DFT results

| Formula | Case | Functional | Remark | Result |
|---|---|---|---|---|
| GaN | nickel-for-gallium substitution, in its lowest form at each charge | HSE | it may have changed its form; not checked against measurements | thermodynamic transition level ε(0/-1) relative to the valence band maximum under -2% biaxial strain in the (001) plane 1.693 eV |
| 4H-SiC | iridium interstitial defect, in its lowest form at each charge | HSE | a charge isn't stable at this strain; not checked against measurements | thermodynamic transition level ε(+1/0) relative to the valence band maximum under -2% biaxial strain in the (001) plane 1.909 eV |
| β-Si3N4 | rhodium-for-silicon substitution, in its lowest form at each charge | HSE | the supercell may bias an open shell's anisotropy; a doubtful electronic state; it may have changed its form; not checked against measurements | thermodynamic transition level ε(0/-1) relative to the valence band maximum under -2% biaxial strain in the (001) plane 2.310 eV |